DFT results

Ag2AuGe2Si3P6 in Cm, (010) surface by DFT (r2SCAN) → work function 5.27 eV
BiSn2Te3 in Cmcm, (041)-oriented surface by r2SCAN+rVV10 → work function 4.10 eV
Lu2FeCo3 in P4_332, (110)-oriented surface by DFT (r2SCAN) → work function 3.79 eV
Ta2Ru4ZnSn in R-3m, (01-15)-oriented surface by DFT (r2SCAN) → work function 4.36 eV